In2SiF6 (P-3m1) by DD-r²SCANH with spin-orbit coupling -> lowest direct band-to-band transition energy minus band gap in DD-r2SCANH 0.21 eV
NaIrS2 (Fd-3m) by DD-r²SCANH with spin-orbit coupling -> lowest direct band-to-band transition energy minus band gap in DD-r2SCANH 0.01 eV
Sb2(AsO4)(PO4) (P-1) by DD-r²SCANH with spin-orbit coupling -> lowest direct band-to-band transition energy minus band gap in DD-r2SCANH 0.24 eV
Cs4Br9Cl3 (Pm) by DD-r²SCANH with spin-orbit coupling -> lowest direct band-to-band transition energy minus band gap in DD-r2SCANH 0.05 eV
orthorhombic BiSI (Pmmn, #59) by DD-r²SCANH with spin-orbit coupling -> lowest direct band-to-band transition energy minus band gap in DD-r2SCANH 0.03 eV
rhombohedral calcium magnesium tungsten oxide Ca2MgWO6 (R3, #146) by DD-r²SCANH with spin-orbit coupling -> lowest direct band-to-band transition energy minus band gap in DD-r2SCANH 0.05 eV
orthorhombic SnN2H6Br2 (Imm2, #44) by DD-r²SCANH with spin-orbit coupling -> lowest direct band-to-band transition energy minus band gap in DD-r2SCANH 0.00 eV
monoclinic LiSbS2 (C2/m, #12) by DD-r²SCANH with spin-orbit coupling -> lowest direct band-to-band transition energy minus band gap in DD-r2SCANH 0.06 eV
trigonal Pb2Tl2Ge2O7 (P-3m1, #164) by DD-r²SCANH with spin-orbit coupling -> lowest direct band-to-band transition energy minus band gap in DD-r2SCANH 0.06 eV
rhombohedral ZnIn2S4 (R3m) by DD-r²SCANH with spin-orbit coupling -> lowest direct band-to-band transition energy minus band gap in DD-r2SCANH 0.00 eV
tetragonal silver gold aluminum telluride AgAuAl2Te4 (I-4, #82) by DD-r²SCANH with spin-orbit coupling -> lowest direct band-to-band transition energy minus band gap in DD-r2SCANH 0.00 eV
rhombohedral cesium tantalum rhenium oxide Cs2Ta3ReO12 (R3m, #160) by DD-r²SCANH with spin-orbit coupling -> lowest direct band-to-band transition energy minus band gap in DD-r2SCANH 0.04 eV
monoclinic barium tin sulfide BaSnS2 (P21/c, #14) by DD-r²SCANH with spin-orbit coupling -> lowest direct band-to-band transition energy minus band gap in DD-r2SCANH 0.17 eV
tetragonal MgSr2O2F2 (I4/mmm, #139) by DD-r²SCANH with spin-orbit coupling -> lowest direct band-to-band transition energy minus band gap in DD-r2SCANH 0.34 eV
cubic Cs2GeF6 (Fm-3m, #225) by DD-r²SCANH with spin-orbit coupling -> lowest direct band-to-band transition energy minus band gap in DD-r2SCANH 0.04 eV
tetragonal cesium lanthanum tungsten oxide CsLaW2O8 (I-4, #82) by DD-r²SCANH with spin-orbit coupling -> lowest direct band-to-band transition energy minus band gap in DD-r2SCANH 0.15 eV